Calculated properties

tetragonal Ba<sub>3</sub>TiS<sub>5</sub>(001) on top of monoclinic Ga<sub>2</sub>O<sub>3</sub>(100) by r2SCAN+rVV10 -> work of separation per unit area 0.768 J/m², shortest film–substrate distance 2.25 angstrom, interface dipole (ID) -0.934 eV
TiSi<sub>2</sub>(111) (Fddd) on top of tetragonal V<sub>5</sub>Si<sub>3</sub>(100) by r2SCAN+rVV10 -> work of separation per unit area 4.16 J/m², shortest film–substrate distance 2.35 angstrom, work function of TiSi<sub>2</sub> minus that of V<sub>5</sub>Si<sub>3</sub> 0.809 eV
tetragonal AgGaS<sub>2</sub>(101) on top of cubic Ge(110) by r2SCAN+rVV10 -> work of separation per unit area 1.07 J/m², shortest film–substrate distance 2.32 angstrom, interface dipole (ID) 0.282 eV
Fm-3m Li2Te(111) on P63/mmc WSe2(0001), fit 2 by r2SCAN+rVV10 -> work of separation per unit area 0.291 J/m², shortest film–substrate distance 2.90 angstrom, interface dipole (ID) -0.103 eV